Computed values

Formula	Symmetry	System	Method	Remark	Result	experiment
Ba7Ca	Fm-3m	-	rev-vdW-DF2	-	density of electronic states g(E) within roughly 0.4 eV on either side of the Fermi level 1.563 states/eV per atom	-
IrPt	P4/nmm	neutral Ir vacancy, 32-atom cell	r2SCAN	-	avg. 1NN radial relaxation around the defect (+ outward, − inward) -0.051 angstrom; max. displacement of host atoms 0.078 angstrom	-
In₈N₃As₅	Pmm2	P_As center (site 1 of 3), 1-in-10 replacement	HSE06	doubtful: it includes the strain energy of another functional's geometry	substitution energy E_sub 0.08 eV	-
Y4Al4O11	Pm	neutral Al interstitial, 38-atom cell	LDA	-	net magnetic moment of the simulation cell (spin only) 1 μB; largest on-site spin moment 0.274 μB	-
Ni	-	Hf_Ni center, 1-in-27 replacement	PBEsol	-	substitution energy E_sub -1.16 eV	-
NiSrH₆	R3̄m	-	HSEsol+SOC	-	calculated direct band gap 3.567 eV; harmonic average of the effective mass of holes over crystal directions 0.492 m_e	-
Zr₆NO	P3̄1c	P_O center, 1-in-4 replacement	r2SCAN	-	density of electronic states g(E) within roughly 0.4 eV on either side of the Fermi level 0.628 states/eV per atom	-
Ta₃CaO₈	Cm	-	r2SCAN	-	mean bond length at the Ta site for 5-fold coordination 1.992 angstrom	-
GaNi₂Sc₄Ge₄	C2/m	(1 1 0) face, d_slab = 3.8 Å	SevenNet-0 (machine-learned potential)	-	surface energy γ 1.42 J/m^2	-
PrKTe₂	R3̄m	-	LDA	-	density of electronic states g(E) within roughly 0.2 eV on either side of the Fermi level 3.444 states/eV per atom; average Fermi velocity 0.253 10⁵ m/s; spin polarization ratio near the Fermi energy 100 %; largest on-site spin moment 2.070 μB	-
hexagonal VCsCl₃	-	-	HSE06	not the ground state	a-axis lattice constant 7.361 angstrom; unit-cell parameter c 6.263 angstrom; mass density 3.280 g/cm^3; average nearest-neighbour interatomic distance 2.737 angstrom; minimum atomic pair distance r_min 2.501 angstrom	a = 7.23, c = 6.03 Å (hexagonal, CsNiCl3 type)
PtRb₂C₆N₆	P3̄1m	-	PBEsol	-	mass density 2.493 g/cm^3; average nearest-neighbour interatomic distance 1.466 angstrom; a-axis lattice constant 7.729 angstrom; unit-cell parameter c 6.724 angstrom; mean bond length at the Rb site for 6-fold coordination 2.989 angstrom	-
CaLa2In9	P4/mmm	neutral In vacancy (site 4 of 4), 24-atom cell, from the pure elements	r2SCAN+SOC	-	formation energy E_f 1.08 eV	-
AlHg₂Cu₅	Fmmm	-	WC	-	density of electronic states g(E) within roughly 0.4 eV on either side of the Fermi level 0.240 states/eV per atom	-
Au₃CuIr₄Ba₈	R3m	-	r2SCAN	-	mass density 6.880 g/cm^3; average nearest-neighbour interatomic distance 2.917 angstrom; a-axis lattice constant 9.106 angstrom; unit-cell parameter c 25.43 angstrom; mean bond length at the Cu site for 3-fold coordination 2.482 angstrom; mean bond length at the Au site for 3-fold coordination 2.681 angstrom	-
Fe6CoGe	R-3m	neutral Co vacancy, 32-atom cell	PBEsol	-	density of electronic states g(E) within roughly 0.4 eV on either side of the Fermi level 0.853 states/eV per atom; spin polarization ratio near the Fermi energy -22.47 %; net magnetic moment of the simulation cell (spin only) 58.14 μB; largest on-site spin moment 2.497 μB	-